Within HSE06 on r²SCAN geometries, an In atom (bonded to 5 O; 3.57 Å from the defect) at interstitial H (charge -1; as a hydroxyl; nearest metals In at 2.7 Å, Zn at 2.7 Å, Zn at 2.7 Å, Ga at 2.9 Å and Zn at 3.0 Å) in amorphous oxide with a metal composition of In:Ga:Zn = 2:1:2 (remark: such values missed their lab check, which had only other elements; a learned potential made the glass; metals trap two of the electrons, and in HSE06 such forms are almost never as stable as charge +1; includes a lasting rearrangement of the glass) is found to have a ¹¹⁵In NMR quadrupolar coupling parameter C_Q of 107 MHz.